We ran optPBE-vdW on vanadium substituting for Ti in TiPd2Zn in I4/mmm, No. 139 (1/8 substitution) (remark: doubtful: it includes the strain energy of another functional's geometry) and found that its substitutional energy is 1.12 eV.